Simulation summary

Calculations on a Zn atom (bonded to 4 O; 3.92 Å from the defect) at an O vacancy (charge +2; the missing O was bonded to 1 In and 2 Ga; nearest metals Ga at 2.1 Å, In at 2.2 Å, Ga at 2.4 Å, Zn at 3.0 Å and Ga at 3.0 Å) in InGaZnO4 quenched into the amorphous state at 270 K ps⁻¹ with LAK on r2SCAN geometries (remark: such values missed their lab check; a learned potential made the glass; includes a lasting rearrangement of the glass; the sign means little, as η is near 1) yield a C_Q(⁶⁷Zn) of -22.9 MHz.